Computed values

When chalcopyrite silver indium selenide [No. 122] (-1.5% uniaxial strain along [110]) is calculated with r²SCAN+D4, the elastic strain energy is 0.764 meV/atom and the longitudinal stress in uniaxial tension (+) or compression (−) is -0.581 GPa. We ran HSE06 on In2Ti2O7 [No. 12] and found that its V/N is 13.6 Å³/atom. We ran r2SCAN on IrAuSn4 [No. 123] and found that its calculated density is 10.32 g/cm³, its mean NN distance is 2.795 angstrom, its lattice parameter a is 4.592 angstrom, its length of lattice vector c is 6.589 angstrom and its mean distance between the iridium site and the 8 closest atoms is 2.779 angstrom. We ran HSE06 on CaLaAgCu [No. 216] and found that its calculated band gap is 0.00 eV. When HfMoSn [No. 139] (on the lattice of HfNbSn) is calculated with r²SCAN+SOC, the near-Fermi-level density of states (DOS, window half-width ≈ 0.2 eV) is 0.624 states/eV per atom. We ran HSE06 on Ge2Sn4Se5Te [No. 156] (-1.5% biaxial strain in the (11-20) plane) and found that its calculated band gap is 0.32 eV. When ordered InP0.5As0.5 [No. 160] is calculated with r²SCAN+D3(BJ), the calculated direct gap E_g,dir is 0.443 eV. When Ag2Ni3In [No. 166] (on the lattice of Mg2Ni3In) is calculated with r²SCAN+rVV10, the near-Fermi-level density of states (DOS, window half-width ≈ 0.2 eV) is 0.732 states/eV per atom. We ran SCAN0 on LiAgS [No. 216] and found that its V/N is 17.5 Å³/atom. We ran r²SCAN+D3(BJ) on SnPtS2Se2 [P-3m1] (-2% biaxial strain in the (0001) plane) and found that its V/N is 22.2 Å³/atom. When RuIrGeSi [No. 65] is calculated with PBEsol, the formation energy is -0.37 eV/atom. When Zn3In2O6 [No. 160] (+3% biaxial strain in the (0001) plane) is calculated with PET-OMAD-S (machine-learned potential) (remark: without LO-TO splitting), the highest Γ-point phonon frequency is 614 cm⁻¹. We ran PBEsol on trimanganese silicide [No. 225] (remark: doubtful) and found that its lowest optical-branch frequency at the BZ center (negative for an imaginary mode) is 224.4 cm⁻¹. When CaMgIn [No. 129] (at 1 GPa) is calculated with LDA, the near-Fermi-level density of states (DOS, window half-width ≈ 0.2 eV) is 0.420 states/eV per atom. We ran rVV10 on TiTe2Se [No. 11] and found that its V/N is 25.9 Å³/atom. We ran WC on LaRuIrP2 [I-4m2] and found that its calculated band gap is 0.00 eV. We ran B3PW91 on calcium disulfide [No. 71] (on the lattice of BaS2) and found that its calculated direct gap E_g,dir is 3.374 eV. When LiAgMoO4 [I-4] is calculated with SevenNet-0 (machine-learned potential), the G_H is 8.56 GPa, the aggregate Young's modulus Y (VRH) is 23.66 GPa, the C11 is 42.55 GPa, the C12 is 23.99 GPa, the C13 is 31.53 GPa and the C33 is 43.01 GPa. We ran PET-OMAD-S (machine-learned potential) on La6Ga2NO [No. 225] and found that its polycrystalline longitudinal sound velocity is 3.842 km s⁻¹, its transverse wave speed c_T in a polycrystalline solid is 1.928 km s⁻¹ and its Debye temperature (elastic) is 219.9 K. We ran mBEEF on Mg2SSe [P-4m2] and found that its V/N is 24.3 Å³/atom. We ran SevenNet-l3i5 (machine-learned potential) on Hf3TaP4 [No. 156] and found that its lowest optical-branch frequency at the BZ center (negative for an imaginary mode) is 68.77 cm⁻¹. When InAl2PAs2 [No. 8] is calculated with PET-OMat-S (machine-learned potential), the G_H is 35.77 GPa, the aggregate Young's modulus Y (VRH) is 90.54 GPa, the Voigt-Reuss-Hill Poisson ratio ν_VRH is 0.266, the Vickers hardness predicted by an empirical model is 5.402 GPa, the polycrystalline longitudinal sound velocity is 5.308 km s⁻¹ and the transverse wave speed c_T in a polycrystalline solid is 2.999 km s⁻¹. We ran PET-OMat-S (machine-learned potential) on In2GaN2As [No. 156] and found that its G_H is 29.53 GPa, its aggregate Young's modulus Y (VRH) is 79.32 GPa, its C11 is 123.4 GPa, its C12 is 62.53 GPa, its C13 is 57.68 GPa and its C33 is 159.5 GPa. When LaPdNiP2 [No. 119] is calculated with r2SCAN, the formation energy is -1.02 eV/atom. We ran vdW-DF-cx on H2Hg2O3 [No. 164] (on the lattice of H2Cd2O3) and found that its near-Fermi-level density of states (DOS, window half-width ≈ 0.2 eV) is 0.232 states/eV per atom. When CdHfO3 [R-3] is calculated with SevenNet-0 (machine-learned potential), the lowest optical-branch frequency at the BZ center (negative for an imaginary mode) is 93.20 cm⁻¹. When Li2Al2S3Se [No. 5] is calculated with DSH, the calculated band gap is 5.27 eV. When EuIr2Ge2 [No. 139] is calculated with PBEsol, the V/N is 17.9 Å³/atom. We ran HSE06 on Al2ZnGeN4 [No. 82] and found that its lowest optical-branch frequency at the BZ center (negative for an imaginary mode) is 205.4 cm⁻¹. We ran HSE12s on CoRuPd2Si2 [No. 115] and found that its calculated band gap is 0.00 eV. When TaTiSi [I4/mmm] is calculated with PET-OMat-S (machine-learned potential) (remark: without LO-TO splitting), the highest Γ-point phonon frequency is 395 cm⁻¹. We ran BLYP+D3(BJ) on Na2CsNbO4 [No. 121] and found that its low-frequency dielectric constant is 6.3.